Calculated properties

C (carbon) (Fd3̄m), Se_C at the ISF on the (111) plane, q = 0
functional: r2SCAN (VASP)
Bader charge of Se at the site nearest the fault plane: 1.0 e
d_min(Se–C) at the site closest to the fault plane: 1.799 Å
distance of the Se atom from its nominal position when occupying the site nearest the fault plane: 0.32 Å
Q_Bader(Se), far from the fault: 1.0 e
smallest selenium–carbon separation well away from the fault: 1.820 Å
distance of the Se atom from its ideal site in the bulk-like region far from the fault: 0.22 Å

CdSe (cadmium selenide) (F4̄3m)
functional: r²SCAN
Se Bader charge in its SeCd_4 coordination unit: -0.80 e
Cd Bader charge in its CdSe_4 coordination unit: 0.80 e